Computed values

## Ni2CoB (Cmcm, #63)
DFT-r2SCAN results
theoretical energy band gap: 0.0 eV

## ordered WGe0.5Si1.5(100) slab (P21/m, #11), 9.1 Å slab
DFT-r2SCAN results
theoretical energy band gap: 0.0 eV